Simulation summary

rock-salt NbC [Fm-3m] by r2SCAN+rVV10 -> modulus of rigidity (G) 218 GPa, Young's modulus E 532 GPa; vs experiment: shear modulus = 200 GPa (cubic, 293 K), Young's modulus = 580 GPa
rhombohedral Ca2Pt3O8 [R-3m, #166] by DFT (r2SCAN) -> modulus of rigidity (G) 47 GPa, Young's modulus E 126 GPa